Computed values

## intermetallic MnAg4Au4Cu2 (Cm)
DFT-PBEsol results
formation energy per atom: 0.0 eV/atom